Computed values

- fluorinated m-HfO2(-111) with 18.3 F/nm², etch step *HfF4 + *O + HF(g) + HF(g) → *HfF4-F + *O-H + HF(g) (HF splitting its H-F bond over HfF4 and O, with a second HF as the proton's relay), initial first coordination shell of one Hf: O at 1.96, 1.98, 2.22 Å and F at 2.01, 2.05, 2.14, 2.34 Å, in-plane cell area 1.31 nm²: HSE06-D3(BJ)//r2SCAN+rVV10 (remark: not checked against measurements; a better way to the gas may need less; the product is barely a minimum; the surface is metastable, as it has a lower form) product desorption energy 0.42 eV
- hydroxylated α-Al2O3(0001) with 15.3 bridging OH/nm², reaction O-H* + Sb(NMe2)3 → O-Sb(NMe2)2* + HNMe2 (first ligand exchange), 1.37 nm² surface cell: HSE06-D3(BJ)//r2SCAN+rVV10 (remark: not checked against measurements; includes a rearrangement after desorption) desorption energy of the gaseous product -0.46 eV
- α-quartz SiO2(0001) surface with 9.7 geminal OH groups per nm², etch step (*O)SiF3 + ClF3(g) → *OClF2 + SiF4(g) (ClF3 breaking the last Si-O back bond; once the site has reacted with 1 HF), 1.44 nm² surface cell: rev-vdW-DF2//r2SCAN+rVV10 (remark: not checked against measurements; a better way to the gas may need less) desorption energy of the gas-phase product 0.29 eV
- amorphous Si3N4 surface terminated with 4.3 NH2 and 4.3 NH per nm², etch step (*N)2Si(OH)2 + H2O(g) + H2O(g) → (*N)Si(OH)3 + *NH + H2O(g) (H2O breaking the Si-N back bond, with a second H2O as the proton's relay; once the site has reacted with 1 H2O), Si site with initial bond lengths Si-O 1.63, 1.66 Å and Si-N 1.75, 1.79 Å, breaking the 1.75 Å bond, 1.16 nm² cell: HSE06-D3(BJ)//r2SCAN+rVV10 (remark: not checked against measurements; a better way to the gas may need less; its edge-sharing tetrahedra may be unusually reactive; one patch of a glass that a learned potential made; one site of one small amorphous model; the surface is metastable, as it has a lower form) desorption energy of the gas-phase product 0.34 eV
- bare (001) surface of monoclinic ZrO2, etch step *OH + *OH → *O + H2O(g) (H2O forming from OH and a neighbouring OH; once the site has reacted with 2 HF), 1.07 nm² surface cell: RPBE//r2SCAN+rVV10 (remark: not checked against measurements; a better way to the gas may need less; the surface is metastable, as it has a lower form) desorption energy of the gas-phase product 0.84 eV